DFT results

orthorhombic CsRbSnClI₅ (Imm2) by GGA-PBEsol -> mass density 4.524 g/cm³, avg. NN distance r_NN 3.024 Å, cell parameter a 8.100 Å, cell parameter along the b axis 8.140 Å, length of lattice vector c 11.21 Å, average distance between Cs and its 12 nearest neighbours 4.030 Å